DFT results

We ran vdW-DF3-opt1 on TiCu2Ge (P4/mmm) and found that its electronic DOS in a window of about ±0.4 eV centered on the Fermi energy is 0.581 states/eV per atom. We ran DFT (PBEsol) on a Zn-for-Cu substitution in ZrCuGeAs (P4/nmm, tetragonal) (1 in every 8 substituted) and found that its electronic DOS in a window of about ±0.4 eV centered on the Fermi energy is 0.259 states/eV per atom. When YHSe2 (P2_1/m, monoclinic) is calculated with HLE17, the calculated band gap is 2.29 eV. We ran r2SCAN+D3(BJ) on a (1 0 0)-oriented surface of V2Pd (P4/nmm, tetragonal) (film thickness 4.4 Å) and found that its work function Φ is 4.05 eV.